First-principles data

1. SiH₂SiH₂ on Si-terminated CoSi₂(111): rev-vdW-DF2 (remark: a bond is so stretched that an adsorbate may be little more than its pieces; some starts fell apart, so it may be short-lived) shortest bond from adsorbate Si to surface Co 2.27 Å, shortest bond from adsorbate Si to surface Si 2.39 Å, Si-H bond length within the adsorbate 1.50 Å
2. Si(CH₃)(OC(CH₃)(CHC(CH₃)(O))) on Co(0001): rev-vdW-DF2 shortest bond from adsorbate Si to surface Co 2.24 Å, shortest bond from adsorbate C to surface Co 2.01 Å, shortest bond from adsorbate O to surface Co 1.98 Å, C-Si bond length within the adsorbate 1.88 Å, Si-O bond length within the adsorbate 1.70 Å, longest O-C bond length within the adsorbate 1.39 Å
3. SiHF3 adsorbed on Co/Si-terminated CoSi(100): rev-vdW-DF2 shortest bond from adsorbate Si to surface Co 2.24 Å, shortest bond from adsorbate H to surface Co 1.51 Å, longest F-Si bond length within the adsorbate 1.62 Å, Si-H bond length within the adsorbate 1.86 Å